DFT results

bare Ru(0001), Cl atom (bonded to 3 Ru of the surface; one of 2 alike) of the adsorbed product of the step MoO2Cl* → MoO2* + Cl* (earlier: MoO2Cl2 dissociates at its bond to Cl), coverage 0.99 per nm² by PBEsol ΔSCF on r²SCAN+rVV10 geometries (remark: its lab check passed, but had no case like this; the product may have lower forms) => chlorine 2p3/2 electron binding energy below the Fermi level after calibration against a single experimental peak 198.91 eV
nonpolar o-phase (Pbcn) ZrO₂ (001) film with 8 layers of metal ions and vacuum on both sides, indexed on a 5.0 × 5.6 × 5.2 Å cell, bare by HSE06 on r²SCAN+rVV10 geometries (remark: not checked against measurements) => parent bulk phase energy with the monoclinic (P21/c) bulk set to zero 112.1 meV per cation
amorphous InGaZnO4 of low density (4.75 g/cm³), 7 O atoms (those within 4 Å of the defect) at interstitial H (charge -1; as H on metal; nearest metals Ga at 1.6 Å, In at 2.2 Å, Zn at 3.5 Å, Zn at 3.8 Å and In at 4.0 Å) by DFT (r2SCAN) (remark: not checked against measurements; a learned potential made the glass; usually not the lowest form at this charge; without the cell's charged background, about 0.2 eV higher per unit of positive charge) => average defect-induced change in the initial-state O 1s binding energy of the same atoms -0.11 eV
splitting of chemisorbed C₂H₅ into adsorbed CH₃CH and a hydrogen adatom on Si-terminated TaSi₂(101̄2) by r²SCAN+rVV10//rev-vdW-DF2 (remark: not checked against measurements) => ΔEr (each adsorbed species calculated separately) 0.25 eV